{"compound": "BaCu2Al", "space_group": "R-3m", "method": "GGA-PBEsol", "lattice parameter along the a axis [Å]": 4.280, "lattice parameter c [Å]": 16.82, "density [g/cm³]": 5.443, "average nearest-neighbour interatomic distance [Å]": 2.645}
{"compound": "Al5GaSb5As", "space_group": "P1", "method": "PET-OMAD-S+D3(BJ) (machine-learned potential)", "polycrystalline shear modulus in the Voigt-Reuss-Hill approximation [GPa]": 29.14, "Hill Young's modulus E_H [GPa]": 74.67, "Hill-averaged Poisson ratio": 0.281, "empirically estimated Vickers hardness [GPa]": 4.400, "longitudinal sound speed in the polycrystalline material [km/s]": 4.585, "transverse wave speed c_T in a polycrystalline solid [km/s]": 2.530}